DFT results

r²SCAN on r²SCAN+rVV10 geometries run on hydroxylated anatase TiO2(001) surface (4.7 terminal OH/nm²), Cl atom (bonded to Mo; accepting an H bond from O; one of 4 alike) of intact adsorbed MoOCl4, adsorbate coverage of 0.78 per nm² (remark: the real surface's full reconstruction is left out) finished: ground-state partial charge on Cl from Bader analysis = -0.46 e, final-state partial charge on Cl from Bader analysis, including the charge of the core hole = 0.09 e, increase in the adsorbate's Bader electron population with the core hole (an overestimate of the charge transfer) = 0.10, highest minus lowest initial-state Cl 2p3/2 core-level shift (CLS) among like atoms = 0.13 eV
r²SCAN on r²SCAN+rVV10 geometries run on HfO2(-111) (monoclinic, hydroxylated, 2.3 terminal OH + 2.3 bridging OH + 2.3 H2O per nm²), Cl atom (bonded to Hf of the surface; accepting an H bond from O; Cl-surface Hf 2.56 Å) of reacted Si2Cl6 (split into Cl4Si2 (on O) and 2 × Cl (on Hf)), adsorbate coverage of 0.76 per nm² (remark: other products may be lower) finished: ground-state partial charge on Cl from Bader analysis = -0.73 e, final-state partial charge on Cl from Bader analysis, including the charge of the core hole = 0.03 e, increase in the adsorbate's Bader electron population with the core hole (an overestimate of the charge transfer) = 0.19
DFT-r2SCAN run on Ti5Si3 (P63/mcm), Cl trapped at a vacancy of Ti, lowest-energy Ti site, Cl coordinated by 5 Ti finished: Cl Bader charge = -0.96 e, chlorine atomic volume V from Bader partitioning = 18.4 Å3
r²SCAN on r²SCAN+rVV10 geometries run on 4H-SiC slab with a bare (11-20) face, Cl atom (bonded to Si, and to Si of the surface) of intact adsorbed SiMe3Cl, adsorbate coverage of 0.93 per nm² (remark: at best metastable, as a reacted form is lower) finished: ground-state partial charge on Cl from Bader analysis = -0.78 e, final-state partial charge on Cl from Bader analysis, including the charge of the core hole = -0.08 e, increase in the adsorbate's Bader electron population with the core hole (an overestimate of the charge transfer) = 0.17
r²SCAN on r²SCAN+rVV10 geometries run on bare (111)-oriented palladium surface, Cl atom (in Cl3Ti; bonded to Ti, and to Pd of the surface; one of 3 alike) of the adsorbed product of the step TiCl4 → TiCl3* + Cl*, adsorbate coverage of 0.95 per nm² (remark: the product may have lower forms) finished: ground-state partial charge on Cl from Bader analysis = -0.55 e, final-state partial charge on Cl from Bader analysis, including the charge of the core hole = -0.01 e, increase in the adsorbate's Bader electron population with the core hole (an overestimate of the charge transfer) = 0.62
r²SCAN on r²SCAN+rVV10 geometries run on pristine In0.5Ga0.5As(110), Cl atom (in Cl5Si2; bonded to Si; one of 5 alike) of reacted Si2Cl6 (split into Cl5Si2 (on As) and Cl (on Ga)), adsorbate coverage of 0.69 per nm² (remark: the alloy is an ordered stand-in; other products may be lower) finished: ground-state partial charge on Cl from Bader analysis = -0.73 e, final-state partial charge on Cl from Bader analysis, including the charge of the core hole = 0.01 e, increase in the adsorbate's Bader electron population with the core hole (an overestimate of the charge transfer) = 0.31, highest minus lowest initial-state Cl 2p3/2 core-level shift (CLS) among like atoms = 0.54 eV
r²SCAN on r²SCAN+rVV10 geometries run on Ir(111)-(2×2) with 0.25 ML of O in fcc sites, Cl atom (in ClSn; bonded to Sn) of reacted SnCl4 (split into ClSn (on Ir) and 3 × Cl (on Ir)), adsorbate coverage of 0.98 per nm² (remark: other products may be lower) finished: ground-state partial charge on Cl from Bader analysis = -0.47 e, final-state partial charge on Cl from Bader analysis, including the charge of the core hole = 0.06 e, increase in the adsorbate's Bader electron population with the core hole (an overestimate of the charge transfer) = 0.83
DFT-r2SCAN run on Nb2N (P-31m), Cl interstitial, most stable configuration, Cl on the site of a displaced N atom, 6 Nb and 1 N neighboring Cl, host N left off lattice positions finished: Cl Bader charge = -1.14 e, chlorine atomic volume V from Bader partitioning = 14.3 Å3
r²SCAN on r²SCAN+rVV10 geometries run on fluorinated α-Al2O3(1-102), with 8.2 terminal F and 8.2 bridging F per nm², Cl atom (in Cl3Hf; bonded to Hf; one of 3 alike) of reacted HfCl4 (split into Cl3Hf (on F) and Cl (on Al)), coverage 0.82 per nm² (remark: the surface is metastable, as it has a lower form; other products may be lower) finished: ground-state partial charge on Cl from Bader analysis = -0.54 e, final-state partial charge on Cl from Bader analysis, including the charge of the core hole = 0.14 e, increase in the adsorbate's Bader electron population with the core hole (an overestimate of the charge transfer) = 0.09, highest minus lowest initial-state Cl 2p3/2 core-level shift (CLS) among like atoms = 0.33 eV
r²SCAN on r²SCAN+rVV10 geometries run on SiO2(101) (α-cristobalite, single SiOH: 4.9 nm⁻²), Cl atom (in Cl2H2O2W; bonded to W; accepting an H bond from O) of the adsorbed product of the step O-WCl3(OH)* + H2O → O-WCl2(OH)2* + HCl (earlier: WCl5 binds at O-H and loses Cl as HCl, then H2O replaces the grafted group's Cl with OH, releasing HCl), adsorbate coverage of 0.61 per nm² (remark: the product may have lower forms) finished: ground-state partial charge on Cl from Bader analysis = -0.64 e, final-state partial charge on Cl from Bader analysis, including the charge of the core hole = 0.05 e, increase in the adsorbate's Bader electron population with the core hole (an overestimate of the charge transfer) = 0.15
DFT-r2SCAN run on V (Im-3m), Cl trapped at a vacancy, Cl coordinated by 10 V (remark: run without spin, though r2SCAN would give the crystal moments) finished: Cl Bader charge = -1.04 e, chlorine atomic volume V from Bader partitioning = 16.4 Å3
r²SCAN on r²SCAN+rVV10 geometries run on pristine AlN(10-10), Cl atom (in Cl3Si; bonded to Si; Cl-Si 2.07 Å; one of 2 alike) of the adsorbed product of the step Si2Cl6 → SiCl3* + SiCl3* (SiCl3 = trichlorosilyl), adsorbate coverage of 1.08 per nm² (remark: the product may have lower forms) finished: ground-state partial charge on Cl from Bader analysis = -0.74 e, final-state partial charge on Cl from Bader analysis, including the charge of the core hole = 0.01 e, increase in the adsorbate's Bader electron population with the core hole (an overestimate of the charge transfer) = 0.21